Relaxed structures from a DFT study of interstitial Au in HfZrO4 (P-1)

They can include metastable forms and reference structures, such as a clean host or a free molecule. Learned potentials proposed many of the starting structures, and made any amorphous part.

A periodic cell (AuHf12O48Zr12, charge -3), relaxed in r2SCAN with forces of up to 0.25 eV/Å left:
73
Lattice="-6.0065 5.1987 -5.2178 -6.0416 -5.2094 -5.2139 -3.3502 0.0228 10.493" pbc="T T T"
O -8.536 -0.904 -6.97
Zr -10.224 0.205 -6.674
Hf -7.339 -2.397 -6.259
Hf -7.295 2.794 -6.265
O -9.041 1.737 -5.993
O -10.891 -1.279 -5.287
O -6.259 1.278 -5.089
O -6.266 -3.948 -5.025
O -11.36 1.295 -5.047
O -8.1 -1.693 -4.387
O -8.059 3.452 -4.342
Hf -9.787 -2.794 -4.078
Hf -9.809 2.435 -4.073
Zr -12.016 -0.182 -3.66
Zr -6.878 -0.208 -3.697
O -8.608 0.915 -3.403
O -5.277 -1.318 -2.694
O -10.419 -1.244 -2.704
O -5.291 3.798 -2.682
O -5.819 1.325 -2.46
O -5.791 -3.842 -2.442
O -10.905 1.428 -2.443
O -7.644 -0.885 -1.859
O -2.475 -0.868 -1.671
O -12.651 -0.728 -1.712
O -7.572 4.337 -1.7
Zr -9.338 0.284 -1.484
Zr -14.471 0.233 -1.374
Zr -4.213 0.25 -1.42
Hf -11.557 -2.268 -1.064
Hf -6.425 -2.328 -1.085
Hf -6.413 2.803 -1.03
O -8.129 1.761 -0.76
O -8.065 -3.475 -0.738
O -2.974 1.714 -0.668
O -4.826 -1.302 -0.058
O -10.009 -1.21 -0.098
O -10.467 1.295 0.151
O -5.331 1.293 0.158
O -7.244 -1.552 0.589
O -12.321 -1.745 0.839
O -7.136 3.447 0.912
Hf -8.752 -2.733 1.2
Hf -8.93 2.427 1.164
Zr -11.166 -0.185 1.549
Zr -0.87 -0.229 1.588
Zr -6.077 -0.215 1.685
O -7.813 0.837 1.765
O -7.724 -4.318 1.881
O -12.938 0.766 1.898
O -2.553 0.905 1.879
O -9.7 -1.349 2.501
O -4.381 -1.295 2.573
O -9.484 3.852 2.641
O -4.78 1.552 2.72
O -10.125 1.383 2.751
O -9.98 -3.832 2.899
O -7.167 -1.666 2.974
Zr -8.517 0.117 3.635
Zr -3.324 0.253 3.809
Hf -5.634 -2.325 4.243
O -7.506 2.142 4.27
O -7.237 -3.565 4.647
Au -6.213 0.268 4.598
O -9.123 -1.36 5.201
O -3.865 -1.293 5.229
O -9.124 3.982 5.246
O -4.235 1.395 5.486
O -6.199 -1.953 6.339
Hf -7.991 2.379 6.321
Hf -8.014 -2.826 6.441
Zr -5.101 -0.172 6.923
O -6.742 1.087 7.343

A periodic cell (AuHf12O48Zr12, charge -1), relaxed in r2SCAN with forces of up to 0.23 eV/Å left:
73
Lattice="-6.0065 5.1987 -5.2178 -6.0416 -5.2094 -5.2139 -3.3502 0.0228 10.493" pbc="T T T"
O -8.551 -0.829 -7.06
Zr -10.246 0.3 -6.743
Hf -7.5 2.759 -6.351
Hf -7.388 -2.378 -6.325
O -9.019 1.564 -5.741
O -10.935 -1.244 -5.318
O -6.434 -3.861 -5.182
O -6.253 1.244 -5.07
O -11.423 1.309 -5.079
O -8.173 -1.687 -4.445
O -8.193 3.505 -4.42
Hf -9.858 -2.784 -4.137
Hf -9.837 2.373 -4.049
Zr -12.055 -0.206 -3.679
Zr -6.932 -0.244 -3.683
O -8.623 0.92 -3.297
O -5.377 -1.397 -2.719
O -10.468 -1.326 -2.692
O -5.412 3.731 -2.696
O -5.841 -3.877 -2.493
O -5.845 1.298 -2.457
O -10.979 1.358 -2.447
O -12.813 -0.901 -1.792
O -7.664 -0.887 -1.758
O -2.551 -0.887 -1.834
O -7.647 4.34 -1.805
Zr -9.366 0.248 -1.46
Zr -4.26 0.202 -1.502
Hf -6.479 -2.391 -1.076
Hf -6.461 2.83 -1.079
O -3.101 1.782 -0.853
O -8.206 -3.437 -0.798
O -8.175 1.764 -0.768
O -4.915 -1.278 -0.105
O -10.018 -1.223 -0.057
O -5.382 1.303 0.128
O -10.495 1.354 0.172
O -7.232 -1.73 0.839
Au -13.398 -0.271 0.784
O -7.202 3.502 0.809
O -12.106 -2.055 1.01
Hf -8.967 -2.792 1.099
Hf -8.9 2.447 1.113
Zr -6.045 -0.189 1.513
Zr -0.915 -0.21 1.46
Zr -11 -0.078 1.674
O -7.809 -4.325 1.785
O -7.757 0.901 1.803
O -2.637 0.916 1.774
O -12.481 1.603 2.339
O -4.462 -1.324 2.515
O -9.609 3.891 2.46
O -9.525 -1.321 2.568
O -10.14 -3.795 2.706
O -4.939 1.402 2.732
O -9.935 1.378 2.822
O -6.698 -0.763 3.435
Zr -8.578 -4.932 3.685
Zr -3.343 0.241 3.692
Zr -8.431 0.232 3.8
Hf -5.599 -2.329 4.134
Hf -5.545 2.825 4.181
O -7.398 -3.258 4.279
O -7.29 1.796 4.468
O -9.345 3.893 5.037
O -3.995 -1.251 5.102
O -9.17 -1.249 5.166
O -4.45 1.268 5.308
O -6.377 -1.61 5.935
Hf -8 -2.831 6.318
Hf -8.055 2.301 6.387
Zr -5.153 -0.2 6.719
O -6.949 0.79 7.045

A periodic cell (AuHf24O96Zr24, charge +3), relaxed in r2SCAN:
145
Lattice="4.2063 -10.4216 -5.2528 -4.2767 -10.3946 5.2606 -6.9153 -0.0147 -10.4522" pbc="T T T"
Zr -3.665 -10.688 -14.178
O -2.526 -9.089 -13.028
O -4.33 -11.312 -12.257
O -4.326 -6.085 -12.257
Zr -1.008 -10.342 -11.99
Hf -3.172 -7.611 -11.58
Hf -3.191 -12.838 -11.55
O -4.879 -13.905 -11.251
O -4.854 -8.699 -11.273
O -6.82 -16.919 -10.615
O -6.708 -11.719 -10.558
O -1.603 -11.727 -10.581
O -6.681 -6.494 -10.556
O -6.68 -1.301 -10.551
O -1.979 -9.158 -10.402
O -3.868 -6.977 -9.669
O -4.049 -17.333 -9.61
O -3.906 -12.173 -9.646
Hf -5.977 -18.429 -9.545
Hf -5.629 -13.238 -9.362
Hf -5.606 -8.032 -9.37
Hf -0.484 -7.999 -9.367
Hf -5.591 -2.834 -9.373
Zr -2.707 -5.443 -8.951
Zr -7.938 -15.822 -8.939
Zr -2.645 -15.717 -8.948
Zr -7.821 -10.662 -8.927
Zr -2.723 -10.641 -8.941
Zr -7.804 -5.429 -8.909
O -4.441 -9.544 -8.654
O 0.681 -9.541 -8.735
O -4.43 -4.352 -8.663
O -4.441 -14.765 -8.638
O -6.363 -16.968 -8
O -1.134 -11.78 -7.976
O -1.11 -6.572 -7.987
O -6.251 -11.778 -7.937
O -6.236 -6.586 -7.928
O -6.224 -1.365 -7.94
Au -3.964 -18.227 -7.838
O -1.623 -9.052 -7.757
O -6.781 -14.252 -7.719
O -1.635 -14.273 -7.745
O -6.749 -9.066 -7.698
O -6.725 -3.858 -7.709
O -3.43 -16.522 -6.969
O -8.563 -11.287 -6.999
O -3.429 -11.286 -7.022
O 1.697 -11.283 -7.048
O -8.54 -6.097 -6.95
O -3.418 -6.094 -7.031
Zr -0.055 -10.209 -6.776
Zr -5.263 -15.343 -6.732
Zr -5.152 -10.195 -6.734
Zr -5.136 -4.997 -6.744
Hf -7.415 -12.787 -6.294
Hf -2.268 -12.804 -6.311
Hf -7.375 -7.638 -6.317
Hf -2.253 -7.606 -6.314
O -3.881 -19.121 -6.067
O 1.097 -8.66 -6.094
O -9.12 -13.868 -5.998
O -3.982 -13.919 -6.035
O -9.169 -8.657 -6.005
O -3.991 -8.661 -6.016
O -3.953 -3.465 -6.038
O -5.82 -16.909 -5.37
O -0.695 -11.7 -5.356
O -0.691 -6.485 -5.354
O -5.815 -11.697 -5.318
O -5.881 -6.48 -5.284
O -6.322 -14.336 -5.106
O -1.18 -14.337 -5.134
O -6.316 -9.124 -5.054
O -1.179 -9.144 -5.128
O -6.257 -3.911 -5.104
O -1.151 -3.918 -5.126
O 2.125 -6.985 -4.452
O -2.967 -17.376 -4.419
O -3.016 -12.164 -4.426
O 2.111 -12.184 -4.434
O -8.154 -12.114 -4.388
O -3.005 -6.939 -4.413
O -2.981 -1.733 -4.433
Hf 0.39 -8.03 -4.153
Hf -4.722 -13.245 -4.13
Hf 0.39 -13.235 -4.147
Hf -4.688 -8.027 -4.105
Hf -4.668 -2.8 -4.135
Zr -1.826 -15.798 -3.682
Zr -6.873 -10.689 -3.692
Zr -1.803 -10.645 -3.721
Zr -1.786 -5.427 -3.712
O 1.552 -9.557 -3.458
O -8.706 -9.511 -3.454
O 1.566 -14.76 -3.437
O -3.574 -14.746 -3.426
O -3.534 -9.554 -3.428
O -3.53 -4.326 -3.429
O -0.263 -16.973 -2.717
O -5.356 -11.781 -2.705
O -0.224 -11.779 -2.732
O -0.213 -6.566 -2.735
O -5.334 -6.549 -2.658
O -0.751 -19.466 -2.509
O -5.885 -14.254 -2.487
O -0.743 -14.264 -2.503
O -0.731 -9.057 -2.497
O -0.72 -3.844 -2.501
O -5.773 -9.064 -2.424
O -2.589 -16.462 -1.797
O -7.695 -11.267 -1.786
O -2.51 -11.294 -1.791
O -2.497 -6.067 -1.775
Zr -4.315 -15.37 -1.497
Zr 0.844 -15.397 -1.535
Zr -4.198 -10.211 -1.485
Zr 0.842 -10.196 -1.521
Zr 0.859 -4.979 -1.512
Zr -4.194 -4.95 -1.507
Hf -1.489 -18.005 -1.156
Hf -6.507 -12.794 -1.062
Hf -1.365 -12.814 -1.073
Hf -1.334 -7.593 -1.08
Hf -1.333 -2.389 -1.085
Hf -6.159 -7.604 -0.879
O -3.1 -13.868 -0.793
O -3.07 -8.638 -0.78
O -3.055 -3.439 -0.799
O -4.943 -11.669 -0.087
O -4.78 -6.425 -0.023
O -0.441 -19.592 0.051
O -0.278 -14.348 0.115
O -0.253 -9.138 0.121
O -0.249 -3.924 0.123
O -5.316 -9.114 0.191
O -2.121 -12.149 0.821
O -2.041 -6.962 0.861
Hf -3.855 -13.203 1.1
Hf -3.732 -8.012 1.184
Zr -6.065 -10.62 1.563
O -2.711 -14.724 1.818
O -2.63 -9.554 1.825
O -4.477 -11.754 2.531
Zr -3.396 -10.22 3.709

A periodic cell (AuHf24O96Zr24, charge +1), relaxed in r2SCAN:
145
Lattice="4.2063 -10.4216 -5.2528 -4.2767 -10.3946 5.2606 -6.9153 -0.0147 -10.4522" pbc="T T T"
Zr -3.607 -10.677 -14.158
O -2.528 -9.066 -12.977
O -4.309 -6.096 -12.254
O -4.327 -11.318 -12.247
Zr -0.936 -10.243 -11.995
Hf -3.138 -7.606 -11.552
Hf -3.154 -12.83 -11.543
O -4.852 -8.689 -11.262
O -4.858 -13.92 -11.242
O -6.795 -16.918 -10.576
O -6.705 -11.71 -10.556
O -1.575 -11.706 -10.586
O -6.687 -6.501 -10.56
O -6.66 -1.297 -10.54
O -2.032 -9.154 -10.365
O -4.138 -17.096 -9.787
O -3.894 -12.163 -9.651
O -3.875 -6.97 -9.648
Hf -5.85 -18.427 -9.438
Hf -5.614 -13.242 -9.352
Hf -5.6 -8.037 -9.367
Hf -0.478 -8.041 -9.379
Hf -5.607 -2.862 -9.353
Zr -7.888 -15.834 -8.916
Zr -2.664 -15.764 -8.885
Zr -7.823 -10.649 -8.915
Zr -2.706 -10.642 -8.943
Zr -2.688 -5.451 -8.941
Zr -7.822 -5.436 -8.935
O -4.438 -9.549 -8.655
O 0.7 -9.547 -8.677
O -4.436 -4.377 -8.656
O -4.409 -14.699 -8.593
O -6.295 -16.977 -7.953
O -1.116 -11.765 -7.968
O -1.102 -6.575 -7.964
O -6.245 -11.78 -7.944
O -6.24 -6.577 -7.942
O -6.239 -1.41 -7.919
O -6.756 -14.278 -7.717
O -1.603 -14.239 -7.726
O -6.744 -9.056 -7.714
O -1.61 -9.06 -7.743
O -6.731 -3.885 -7.7
O -8.569 -6.113 -7.054
O -8.537 -11.289 -6.967
O -3.412 -11.284 -7.013
O 1.711 -11.286 -7.034
O -3.407 -6.093 -7.013
O -3.353 -16.375 -6.889
Zr -0.032 -10.202 -6.76
Zr -5.162 -15.392 -6.711
Zr -5.146 -10.205 -6.738
Zr -5.129 -5 -6.731
Hf -7.394 -12.848 -6.317
Hf -2.254 -12.796 -6.298
Hf -7.382 -7.579 -6.348
Hf -2.228 -7.603 -6.318
Hf -2.193 -17.947 -6.148
O 1.134 -8.665 -6.059
O -3.96 -19.094 -6.018
O -9.128 -13.888 -6.012
O -3.979 -13.854 -6.009
O -3.956 -8.666 -6.024
O -9.113 -8.646 -5.988
O -3.94 -3.465 -6.036
O -5.827 -16.913 -5.326
O -0.649 -16.857 -5.271
O -5.822 -11.743 -5.338
O -0.684 -11.687 -5.338
O -5.852 -6.506 -5.307
O -0.672 -6.483 -5.343
O -6.291 -14.366 -5.098
O -1.162 -14.323 -5.103
O -6.249 -9.213 -5.122
O -1.164 -9.138 -5.114
O -6.241 -3.927 -5.089
O -1.136 -3.919 -5.117
O -8.109 -12.279 -4.383
O 2.129 -12.161 -4.425
O -3.008 -12.145 -4.4
O 2.134 -6.974 -4.425
O -2.984 -6.936 -4.414
O -2.968 -1.727 -4.426
O -3.005 -17.361 -4.34
Hf -4.715 -13.242 -4.122
Hf 0.407 -13.22 -4.139
Hf -4.672 -8.006 -4.132
Hf 0.412 -8.032 -4.14
Hf -4.669 -2.801 -4.128
Zr -1.811 -15.8 -3.665
Zr -6.96 -10.778 -3.743
Zr -1.809 -10.632 -3.698
Zr -1.784 -5.417 -3.7
O -8.904 -9.812 -3.556
O -3.558 -14.739 -3.408
O 1.565 -14.743 -3.436
O 1.579 -9.554 -3.44
O -3.542 -9.53 -3.404
O -3.505 -4.308 -3.414
Au -7.564 -8.062 -3.236
O -0.252 -16.973 -2.705
O -5.362 -11.774 -2.715
O -0.233 -11.771 -2.722
O -0.209 -6.568 -2.731
O -5.238 -6.506 -2.661
O -0.741 -19.463 -2.486
O -5.875 -14.257 -2.474
O -0.73 -14.257 -2.48
O -0.719 -9.056 -2.491
O -0.699 -3.839 -2.497
O -5.825 -9.032 -2.429
O -2.557 -16.456 -1.76
O -7.664 -11.273 -1.786
O -2.528 -11.277 -1.766
O -2.488 -6.058 -1.767
Zr -4.294 -15.376 -1.486
Zr 0.85 -15.396 -1.52
Zr -4.237 -10.184 -1.482
Zr 0.863 -10.192 -1.514
Zr -4.215 -4.96 -1.485
Zr 0.873 -4.991 -1.521
Hf -1.438 -18.002 -1.106
Hf -6.495 -12.792 -1.053
Hf -1.364 -12.797 -1.062
Hf -1.342 -7.595 -1.077
Hf -1.32 -2.375 -1.077
O -3.091 -13.857 -0.784
O -3.064 -8.66 -0.773
O -3.039 -3.435 -0.786
O -4.925 -11.667 -0.085
O -0.377 -19.557 0.096
O -0.269 -14.341 0.126
O -0.255 -9.136 0.124
O -0.249 -3.926 0.12
O -5.362 -9.104 0.178
O -2.111 -12.147 0.839
O -2.081 -6.951 0.827
Hf -3.842 -13.207 1.115
Hf -3.786 -8.014 1.151
Zr -6.049 -10.612 1.568
O -2.685 -14.73 1.815
O -2.632 -9.534 1.84
O -4.458 -11.746 2.538
Zr -3.359 -10.19 3.748

A periodic cell (AuHf24O96Zr24, charge -1), relaxed in r2SCAN with forces of up to 0.17 eV/Å left:
145
Lattice="4.2063 -10.4216 -5.2528 -4.2767 -10.3946 5.2606 -6.9153 -0.0147 -10.4522" pbc="T T T"
Zr -3.572 -10.657 -14.169
O -2.512 -9.027 -12.982
O -4.316 -6.093 -12.258
O -4.301 -11.302 -12.25
Zr -0.927 -10.231 -12.019
Hf -3.132 -7.598 -11.56
Hf -3.135 -12.836 -11.545
O -4.845 -8.685 -11.26
O -4.844 -13.904 -11.245
O -6.697 -11.698 -10.557
O -1.566 -11.704 -10.596
O -6.679 -6.504 -10.583
O -6.656 -1.295 -10.553
O -2.042 -9.149 -10.369
O -4.342 -16.663 -10.16
O -3.893 -12.144 -9.664
O -3.877 -6.964 -9.648
Hf -5.811 -18.315 -9.472
Hf -5.6 -8.037 -9.355
Hf -0.463 -8.046 -9.385
Hf -5.593 -2.859 -9.356
Hf -5.607 -13.232 -9.338
Zr -2.698 -10.64 -8.954
Zr -7.81 -5.46 -8.992
Zr -2.795 -15.884 -8.91
Zr -7.895 -15.82 -8.923
Zr -7.82 -10.627 -8.912
Zr -2.684 -5.453 -8.937
O -4.429 -9.541 -8.657
O 0.71 -9.547 -8.661
O -4.43 -4.373 -8.657
O -4.409 -14.625 -8.528
O -6.297 -16.915 -7.964
O -1.111 -11.762 -7.982
O -6.224 -6.556 -7.951
O -1.099 -6.575 -7.97
O -6.244 -11.762 -7.946
O -6.246 -1.432 -7.919
O -6.777 -14.252 -7.7
O -1.597 -14.235 -7.73
O -1.603 -9.06 -7.747
O -6.741 -9.039 -7.71
O -6.733 -3.898 -7.713
O -8.635 -6.281 -7.302
O -8.538 -11.279 -6.967
O -3.402 -11.283 -7.02
O 1.712 -11.295 -7.041
O -3.401 -6.088 -7.012
O -3.338 -16.295 -6.826
Zr -0.036 -10.213 -6.762
Zr -5.156 -15.364 -6.694
Zr -5.143 -10.194 -6.735
Zr -5.139 -5.002 -6.727
Hf -2.228 -17.966 -6.255
Hf -7.389 -12.828 -6.305
Hf -2.251 -12.807 -6.312
Hf -2.234 -7.607 -6.315
Hf -7.411 -7.523 -6.302
O 1.137 -8.682 -6.054
O -3.955 -19.135 -5.976
O -9.118 -13.883 -6.013
O -3.991 -13.817 -5.993
O -3.94 -8.669 -6.03
O -9.092 -8.641 -5.963
O -3.935 -3.467 -6.042
O -0.673 -11.705 -5.35
O -5.826 -16.916 -5.33
O -0.667 -16.878 -5.314
O -5.819 -11.743 -5.331
O -5.831 -6.522 -5.327
O -0.668 -6.487 -5.35
O -6.287 -14.368 -5.086
O -1.15 -14.329 -5.095
O -6.194 -9.244 -5.123
O -1.151 -9.146 -5.125
O -6.243 -3.944 -5.1
O -1.121 -3.919 -5.123
O -3 -17.374 -4.367
O -8.088 -12.286 -4.37
O -2.991 -12.155 -4.401
O 2.144 -12.147 -4.433
O 2.11 -6.959 -4.428
O -2.984 -6.944 -4.42
O -2.97 -1.733 -4.427
Hf -4.71 -13.232 -4.115
Hf 0.437 -13.248 -4.128
Hf -4.694 -8.024 -4.103
Hf 0.419 -8.039 -4.144
Hf -4.694 -2.827 -4.129
Zr -1.802 -15.829 -3.687
Zr -6.957 -10.746 -3.723
Zr -1.787 -10.651 -3.709
Zr -1.794 -5.425 -3.715
O -8.95 -9.908 -3.577
O -3.545 -14.736 -3.407
O 1.616 -14.725 -3.417
O 1.603 -9.55 -3.445
O -3.474 -9.536 -3.427
O -3.494 -4.299 -3.426
Au -7.646 -8.101 -3.304
O -0.26 -16.995 -2.732
O -5.354 -11.787 -2.707
O -0.192 -11.793 -2.725
O -0.207 -6.566 -2.744
O -5.218 -6.501 -2.678
O -0.741 -19.479 -2.485
O -5.868 -14.264 -2.468
O -0.692 -9.07 -2.501
O -0.697 -3.834 -2.509
O -0.673 -14.302 -2.45
O -5.658 -9.071 -2.404
O -2.575 -16.482 -1.787
O -7.647 -11.261 -1.771
O -2.49 -11.323 -1.792
O -2.495 -6.068 -1.81
Zr 0.967 -15.457 -1.475
Zr -4.286 -15.38 -1.494
Zr -4.199 -10.204 -1.484
Zr 0.887 -10.195 -1.517
Zr -4.248 -4.976 -1.514
Zr 0.875 -4.979 -1.531
Hf -1.448 -18.013 -1.122
Hf -6.495 -12.792 -1.051
Hf -1.321 -12.826 -1.069
Hf -1.342 -7.592 -1.11
Hf -1.326 -2.379 -1.081
O -3.062 -13.877 -0.776
O -3.027 -8.7 -0.778
O -3.024 -3.463 -0.779
O 0.037 -16.894 -0.15
O -4.916 -11.681 -0.082
O -0.353 -19.537 0.096
O -0.247 -9.128 0.121
O -0.233 -3.915 0.096
O -0.239 -14.335 0.158
O -5.353 -9.11 0.177
O -2.117 -6.913 0.709
O -2.103 -12.134 0.833
Hf -3.835 -13.195 1.109
Hf -3.796 -8.007 1.118
Zr -6.048 -10.611 1.555
O -2.683 -14.715 1.821
O -2.62 -9.499 1.853
O -4.451 -11.739 2.536
Zr -3.358 -10.168 3.763

A periodic cell (AuHf24O96Zr24, charge -3), relaxed in r2SCAN with forces of up to 0.12 eV/Å left:
145
Lattice="4.2063 -10.4216 -5.2528 -4.2767 -10.3946 5.2606 -6.9153 -0.0147 -10.4522" pbc="T T T"
Zr -3.64 -10.714 -14.236
O -2.54 -9.08 -12.972
O -4.385 -11.331 -12.315
O -4.276 -6.08 -12.226
Zr -0.939 -10.19 -12.003
Hf -3.172 -12.817 -11.55
Hf -3.141 -7.62 -11.547
O -4.876 -8.686 -11.267
O -4.929 -13.855 -11.189
O -6.743 -11.681 -10.553
O -1.632 -11.653 -10.576
O -6.711 -6.502 -10.562
O -6.754 -1.335 -10.598
O -6.771 -16.927 -10.535
O -2.294 -14.28 -10.41
O -2.071 -9.119 -10.352
O -3.995 -17.37 -9.654
O -3.97 -12.09 -9.653
O -3.914 -6.963 -9.641
Hf -5.67 -18.454 -9.362
Hf -5.657 -7.999 -9.36
Hf -0.496 -8.015 -9.39
Hf -5.629 -2.821 -9.375
Hf -5.63 -13.237 -9.332
Zr -2.662 -15.828 -8.978
Zr -7.88 -15.857 -8.898
Zr -7.869 -10.624 -8.917
Zr -2.756 -10.617 -8.944
Zr -7.902 -5.379 -8.949
Zr -2.739 -5.426 -8.927
O -4.484 -9.517 -8.651
O 0.663 -9.527 -8.693
O -4.455 -4.342 -8.674
O -4.469 -14.733 -8.638
O -1.205 -11.703 -7.958
O -1.118 -6.559 -7.969
O -6.332 -6.545 -7.987
O -6.241 -1.339 -7.971
O -6.287 -16.99 -7.93
O -6.293 -11.76 -7.932
O -6.802 -3.812 -7.758
O -6.774 -14.261 -7.696
O -1.695 -14.259 -7.736
O -6.796 -9.062 -7.727
O -1.639 -9.039 -7.74
O -3.455 -16.493 -7.026
O -8.607 -11.303 -7.011
O -3.477 -11.29 -7.007
O 1.753 -11.155 -7.02
O -8.614 -6.107 -7.004
O -3.424 -6.078 -6.994
Zr -0.045 -10.204 -6.773
Zr -5.168 -15.404 -6.747
Zr -5.197 -10.191 -6.742
Zr -5.242 -4.967 -6.711
Hf -2.275 -17.989 -6.328
Hf -7.402 -12.796 -6.29
Hf -2.258 -12.816 -6.335
Hf -7.479 -7.615 -6.325
Hf -2.266 -7.615 -6.317
O -4.077 -3.244 -6.184
O -4.007 -8.659 -6.067
O 1.145 -8.653 -6.072
O -4.032 -19.055 -6.036
O -9.091 -13.877 -6
O -3.996 -13.88 -6.023
O -9.173 -8.727 -6.005
O -0.683 -11.727 -5.357
O -5.967 -6.619 -5.392
O -0.628 -6.505 -5.37
O -5.867 -16.888 -5.315
O -0.718 -16.879 -5.331
O -5.83 -11.71 -5.331
O -6.318 -14.338 -5.088
O -1.167 -14.303 -5.115
O -6.311 -9.181 -5.111
O -1.142 -9.193 -5.145
O -1.118 -3.908 -5.131
O 2.004 -12.15 -4.525
O -2.991 -1.639 -4.505
O -3.05 -17.341 -4.418
O -3.014 -12.185 -4.41
O -8.167 -12.137 -4.403
O 2.127 -6.972 -4.43
O -2.831 -7.233 -4.345
Au -3.925 -5.174 -4.332
Hf 0.423 -8.081 -4.164
Hf 0.366 -13.303 -4.066
Hf -4.751 -13.233 -4.136
Hf -4.723 -8.064 -4.14
Hf -4.675 -2.728 -4.103
Zr -1.833 -15.843 -3.728
Zr -1.829 -10.664 -3.72
Zr -6.969 -10.629 -3.698
Zr -1.459 -5.441 -3.684
O -3.61 -9.644 -3.469
O 1.563 -9.569 -3.458
O -3.576 -14.742 -3.431
O -8.707 -9.533 -3.409
O 1.615 -14.616 -3.163
O -0.258 -16.957 -2.727
O -5.394 -11.784 -2.726
O -0.259 -11.789 -2.704
O -5.367 -6.656 -2.663
O -0.057 -6.682 -2.661
O -0.769 -19.435 -2.511
O -5.891 -14.261 -2.48
O -0.781 -14.28 -2.466
O -5.868 -9.08 -2.485
O -0.753 -9.107 -2.511
O -0.635 -3.875 -2.486
O -3.383 -3.08 -2.37
O -2.562 -16.483 -1.795
O -2.551 -11.286 -1.78
O -7.66 -11.193 -1.78
O -2.394 -6.051 -1.821
Zr -4.107 -4.892 -1.575
Zr -4.292 -15.379 -1.52
Zr -4.287 -10.191 -1.512
Zr 0.849 -10.192 -1.522
Zr 0.912 -4.979 -1.468
Zr 0.828 -15.378 -1.437
Hf -1.675 -2.53 -1.178
Hf -1.405 -17.999 -1.083
Hf -6.558 -12.769 -1.088
Hf -1.379 -12.788 -1.069
Hf -1.348 -7.6 -1.099
O -3.089 -13.864 -0.804
O -3.097 -8.649 -0.828
O -2.8 -3.98 -0.266
O -4.924 -11.663 -0.12
O -0.357 -19.566 0.115
O -5.408 -9.105 0.127
O -0.286 -9.12 0.119
O -0.199 -3.941 0.112
O -0.318 -14.331 0.159
O -2.126 -12.147 0.822
O -2.134 -6.926 0.807
Hf -3.84 -13.196 1.097
Hf -3.843 -7.986 1.093
Zr -6.062 -10.586 1.526
O -2.68 -14.743 1.815
O -2.692 -9.536 1.789
O -4.517 -11.757 2.457
Zr -3.465 -10.239 3.733
